Simulation summary

formula, symmetry, case, functional, remark, result
isolated AlN(0001) slab of 2 cation planes built from the P6_3mc wurtzite phase, -, "2×2 cell (33 Å²), adsorbed ion pairs at 3 per cell, F⁻ on the positive face, H⁺ on the negative face", r2SCAN+rVV10, not checked against measurements; sensitive to the arrangement of H; the k-mesh can miss a band edge, "electron affinity (from the bulk band edge, polarization's positive face) 2.63 eV; electron affinity (from the bulk band edge, polarization's negative face) -0.45 eV"
bare TiN(100), -, "Br atom (bonded to Ti of the surface) of adsorbed atomic Br, coverage 0.86 per nm²", PBEsol ΔSCF on r2SCAN+rVV10 geometries, "its lab check passed, but had no case like this", "core-level Br 3d5/2 binding energy (from the Fermi level, calibrated to one measured line) 68.45 eV"
indium(III) phosphide (InP), "F-43m, #216", "ordered alloy with boron at a site fraction x = 1/8 on the indium sublattice, charge-neutral In7BP8 cell with F-43m symmetry, sheared on the (111) plane in the [11-2] direction, remaining stresses relaxed to zero", PBEsol, -, true shear stress (at 1.4% shear strain) 0.38 GPa; true shear stress (at 3.5% shear strain) 0.90 GPa; true shear stress (at 7% shear strain) 1.66 GPa; true shear stress (at 10.5% shear strain) 2.30 GPa; true shear stress (at 14% shear strain) 2.79 GPa; true shear stress (at 17.5% shear strain) 3.17 GPa
alpha-cristobalite SiO2 (101) surface carrying 4.9 × 10¹⁴ single silanols/cm², -, "band of the O-H stretch of weakly hydrogen-bonded OH bonded to Si (the lower in wavenumber of 2 such; one mode per cell) at the reacting site before the step O-SiMe3* + ZrCl4 → O-ZrCl3* + SiMe3Cl (earlier: SiMe3(NMe2) binds at O-H and loses NMe2 as HNMe2), 1.6 nm² surface cell", PBEsol, not checked against measurements, "infrared intensity (per cell, field normal to the surface) 11 km/mol"
cubic diamond (carbon), -, "nitrogen–vacancy complex (N_C–V_C), N↑ − N↓ equivalent to 0 μB at q = +1 and 1 μB at q = 0", HSE06, may be a broken-symmetry spin state, transition level above valence band (+1/0) 0.87 eV; transition level below conduction band (+1/0) 4.43 eV
bare Cu(111), -, "adsorbed product of the step B2H6 → H* + B2H5* (B2H6 dissociates at its B-H bond), coverage 1.14 per nm²", r2SCAN on r2SCAN+rVV10 geometries, the product may have lower forms, work function with the adsorbate 4.74 eV
individual Na atom on an uncovered RuAl(110) substrate, -, -, r2SCAN+rVV10, this method missed its lab check on barriers; the program warned about an electronic state; the slab's magnetism may be an artefact, hopping diffusion barrier in the easiest direction 0.072 eV; hopping diffusion barrier in the second easiest direction 0.130 eV
amorphous Ga-Zn oxide (Ga:Zn = 1:1), -, "O atom (bonded to 2 Ga and 1 Zn; 3.30 Å from the defect) at an O vacancy with one H 2.4 Å away (charge -1; as H on metal; the missing O was bonded to 1 Ga and 2 Zn; the metals nearest to the vacant site are Ga at 1.4 Å, Zn at 1.6 Å, Zn at 1.7 Å, Ga at 3.3 Å and Ga at 3.4 Å)", LAK on r2SCAN geometries, "such values missed their lab check; a learned potential made the glass; metals trap two of the electrons; the sign means little, as η is near 1", quadrupole coupling C_Q of ¹⁷O 3.68 MHz